Simulation summary

When Zr4LiN4Cl4 (No. 166) (+1.5% isotropic strain within the (0001) plane) is calculated with PBE+D3(BJ), the lattice parameter a is 3.692 angstrom, the lattice constant c is 55.55 angstrom, the ρ is 4.328 g/cm3, the ⟨d_NN⟩ is 2.307 angstrom, the smallest first-neighbour distance of zirconium is 2.049 angstrom and the longest Zr–X distance (X = first-shell neighbor) is 2.202 angstrom.
When Ga2InP3 (No. 119) is calculated with PBEsol, the lattice parameter a is 3.941 angstrom, the lattice constant c is 16.82 angstrom, the ρ is 4.412 g/cm3 and the ⟨d_NN⟩ is 2.395 angstrom.
We ran LDA on η2-CuAl and found that its lattice parameter a is 11.85 angstrom, its unit-cell parameter b is 4.023 angstrom, its lattice constant c is 6.780 angstrom, its ρ is 5.673 g/cm3, its ⟨d_NN⟩ is 2.422 angstrom and its lattice parameter β (conventional cell) is 124.9 °. Experimentally, it has a density of 5.31 g/cm³ (η).
When WTi3Si4 (Pmm2) (-3% uniaxial strain along [001]) is calculated with PBE, the lattice parameter a is 3.058 angstrom, the unit-cell parameter b is 8.164 angstrom, the lattice constant c is 4.733 angstrom, the ρ is 6.180 g/cm3, the ⟨d_NN⟩ is 2.628 angstrom and the smallest first-neighbour distance of titanium is 2.622 angstrom.
We ran PBE on Al2PtIr (No. 123) (+3% isotropic strain within the (001) plane) and found that its lattice parameter a is 2.985 angstrom, its lattice constant c is 6.489 angstrom, its ρ is 12.68 g/cm3, its ⟨d_NN⟩ is 2.648 angstrom, its smallest first-neighbour distance of aluminum is 2.634 angstrom and its longest Al–X distance (X = first-shell neighbor) is 2.985 angstrom.
We ran LDA on Cu2NCl (No. 5) and found that its lattice parameter a is 4.291 angstrom, its unit-cell parameter b is 4.291 angstrom, its lattice constant c is 5.887 angstrom, its ρ is 5.427 g/cm3, its ⟨d_NN⟩ is 2.001 angstrom and its lattice parameter β (conventional cell) is 94.66 °.
We ran LDA on CdZnS2 (P-4m2) (+2% uniaxial strain along [110]) and found that its lattice parameter a is 3.914 angstrom, its lattice constant c is 5.562 angstrom, its ρ is 4.717 g/cm3, its ⟨d_NN⟩ is 2.361 angstrom, its smallest first-neighbour distance of cadmium is 2.488 angstrom and its longest Cd–X distance (X = first-shell neighbor) is 2.488 angstrom.
When Ni2CoFe (No. 216) is calculated with PBE, the lattice parameter a is 5.648 angstrom, the ρ is 8.559 g/cm3 and the ⟨d_NN⟩ is 2.446 angstrom.
We ran PBEsol on ZnHg4Te5 (No. 160) and found that its lattice parameter a is 4.546 angstrom, its lattice constant c is 55.74 angstrom, its ρ is 7.521 g/cm3 and its ⟨d_NN⟩ is 2.764 angstrom.
We ran r2SCAN+rVV10 on Mo2SSeTe2 (No. 156) (+2% isotropic strain within the (0001) plane) and found that its lattice parameter a is 3.452 angstrom, its ρ is 6.724 g/cm3, its ⟨d_NN⟩ is 2.606 angstrom, its smallest first-neighbour distance of selenium is 2.575 angstrom and its longest Se–X distance (X = first-shell neighbor) is 2.575 angstrom.
We ran PBE on Al4CuIrRu2 (No. 47) (+1.5% isotropic strain within the (100) plane) and found that its lattice parameter a is 3.011 angstrom, its unit-cell parameter b is 4.273 angstrom, its lattice constant c is 8.568 angstrom, its ρ is 8.523 g/cm3, its ⟨d_NN⟩ is 2.589 angstrom and its smallest first-neighbour distance of copper is 2.614 angstrom.
When Al4CuNi3 (No. 166) (+2% isotropic strain within the (0001) plane) is calculated with PBEsol, the lattice parameter a is 4.158 angstrom, the lattice constant c is 19.81 angstrom, the ρ is 5.837 g/cm3, the ⟨d_NN⟩ is 2.454 angstrom, the smallest first-neighbour distance of copper is 2.516 angstrom and the longest Cu–X distance (X = first-shell neighbor) is 2.551 angstrom.